DFT results

Compound & Space group & Case & Theory & Remark & Computed band gap [eV] \\
\hline
KAgH$_3$ & I4/mmm & - & GW (G0W0@r2SCAN) & - & 0.98 \\
Na2LiBi3ZrS8 & C2/m & - & HSE06 & - & 2.50 \\
LiLa$_2$AuO$_2$Te$_2$ & P$\bar{4}$m2 & - & evGW0@r2SCAN & - & 2.61 \\
Ti3Sn5 & Pmmm & - & r2SCAN & - & 0.00 \\
Tl$_2$CaPbBr$_6$ & Fm$\bar{3}$m & - & r2SCAN & - & 3.30 \\
KBrCl6 & C2/m & +1.5% shear strain between [100] and [010] & revPBE0 & doubtful: the step to a band edge, which was taken from another method's bands, may not hold here & 4.12 \\
Ga$_5$N$_2$P$_2$As & Imm2 & -1% uniaxial strain along [010] & GW (G0W0@r2SCAN) & - & 1.35 \\
HfFeSi & P4/nmm & - & HSE06 & - & 0.00 \\
Pb$_2$Bi$_2$Se$_5$ & P$\bar{3}$m1 & - & HSE06 & - & 0.00 \\
ordered NbS$_{1.5}$Te$_{0.25}$Se$_{0.25}$ & Pm & - & r2SCAN+D3(BJ) & - & 0.00 \\
TaRuCu$_3$Pt & R3m & - & HISS & - & 0.00 \\
Sc$_4$PdAu$_2$Ga & R$\bar{3}$m & - & HSE06 & - & 0.00 \\